Calculated properties

[PBEsol] salt of tartar (K2CO3) (P2_1/c, No. 14), neutral O monovacancy (site 3 of 3), 24-atom cell, from the pure elements: E_f = 4.84 eV
[r2SCAN] Pd3Al (P4/mbm, No. 127), neutral Pd monovacancy (site 2 of 3), 32-atom cell, Al-rich (remark: doubtful): E_f = 0.70 eV
[MACE-MPA-0 (machine-learned potential)] InCr3VTe8 (R3m, No. 160), neutral Te monovacancy (next to 3 Cr), 26-atom cell, from the pure elements: E_f = 1.72 eV
[HSE06] Sn2Si6C5Ge3 (Pm, No. 6), neutral Ge on the Sn site (next to 2 C), 32-atom cell, from the pure elements (remark: doubtful: it includes the strain energy of another functional's geometry): E_f = -1.22 eV